PBEsol on HSE06 geometries run on BN in F-43m, vanadium (V, which isn't a vacancy) on B's site, charge +1, spin 1/2, about D2d symmetry, nucleus: V with 4 N at 1.79 Å, part of the defect and with the most spin (remark: transition-metal guests' couplings missed their lab check; not a gapped ground state in this method; the orbital term is left out, and may be large) finished: axial ⁵¹V hyperfine coupling b (A∥ = a + 2b) = -63.8 MHz